Calculated properties

Er2Cu2Pb (P4/mbm, tetragonal) by r2SCAN (remark: 4f moments left out) => net magnetic moment μ 0.00 μB per atom
ordered Ba0.75Sr0.25MoO4 (P1, triclinic) by r²SCAN+U => net magnetic moment μ 0.00 μB per atom